Calculated properties

Crystal & Space group & Case & Theory & Result & measured \\
\hline
As & C2/m & - & PBE+D3(BJ) & calculated density 6.386 g/cc; mean nearest-neighbor separation 2.688 angstrom; cell parameter a 3.805 angstrom; lattice constant b 3.796 angstrom; c 2.697 angstrom; lattice angle β of the conventional cell 90.86 ° & As (gray, R-3m): density = 5.78 g/cm³ (298 K) \\
lithium cobalt niobium oxide LiCoNbO$_{4}$ & P4$_{3}$22 & - & PBEsol & calculated density 4.950 g/cc; mean nearest-neighbor separation 1.913 angstrom; cell parameter a 5.966 angstrom; c 8.398 angstrom; ⟨d⟩ from the Co site to its 6 NNs 2.053 angstrom & - \\
As$_{2}$Ge$_{2}$Te$_{5}$ & P3m1 & P3m1 order with 29% unlike pairs & rev-vdW-DF2 & calculated density 6.195 g/cc; mean nearest-neighbor separation 2.871 angstrom; cell parameter a 4.144 angstrom; c 33.64 angstrom & As2Ge2Te5 (trigonal, P-3m1): density = 6.3 g/cm³ (X-ray density) \\
MnPdCoCu5 & Pmm2 & - & PBEsol & calculated density 9.400 g/cc; mean nearest-neighbor separation 2.518 angstrom; cell parameter a 3.585 angstrom; lattice constant b 3.656 angstrom; c 7.252 angstrom; ⟨d⟩ from the Cu site to its 12 NNs 2.564 angstrom & - \\